Simulation summary

| formula | space group | system | observed | functional | result |
|---|---|---|---|---|---|
| CO2 | R-3m | pressure: 6 GPa | - | LDA | lowest zone-center optical phonon frequency (negative if imaginary) 262.8 cm^-1 |
| cotunnite HfO2 | Pnma | -3% uniaxial strain along [010], other dimensions held | unstrained HfO2 (phase not stated): electronic permittivity = 4 (from refractive index squared), refractive index = 2.122 (at 589 nm) | r²SCAN | lowest zone-center optical phonon frequency (negative if imaginary) 94.03 cm^-1; average ε_∞ 5.328; mean long-wavelength refractive index 2.308 |
| Cd4Zn2SSe5 | P3m1 | - | - | PET-OMat-S (machine-learned potential) | lowest zone-center optical phonon frequency (negative if imaginary) 24.10 cm^-1; direction-averaged lattice contribution to the thermal conductivity at room temperature 3.992 W/m·K; lattice thermal conductivity perpendicular to the c axis at room temperature 4.141 W/m·K; c-axis component of the lattice thermal conductivity tensor at room temperature 3.695 W/m·K; isotopically pure lattice thermal conductivity κ_pure at room temperature, averaged over x, y and z 4.085 W/m·K |
| TiTe2 | P63mc | +4.5% biaxial strain in the (0001) plane | - | LDA | lowest zone-center optical phonon frequency (negative if imaginary) 21.60 cm^-1 |
| AlRuZr6C4 | P-6m2 | - | - | PBEsol | lowest zone-center optical phonon frequency (negative if imaginary) 49.24 cm^-1; phonon resistivity ρ_ph perpendicular to c at room temperature 38.24 uOhm cm; c-axis resistivity due to electron-phonon scattering at room temperature 102.1 uOhm cm; electron-phonon coupling strength λ 0.754; electronic mean free path at room temperature 5.729 nm |
| TiZrS4Br4 | C2 | - | - | MACE-MPA-0+D3(BJ) (machine-learned potential) | lowest zone-center optical phonon frequency (negative if imaginary) 61.49 cm^-1 |
| Al6InSb3As4 | C2/m | - | - | PBEsol | lowest zone-center optical phonon frequency (negative if imaginary) 44.01 cm^-1 |
| BaRuIn3 | Pm-3m | - | - | PBEsol | lowest zone-center optical phonon frequency (negative if imaginary) 59.82 cm^-1 |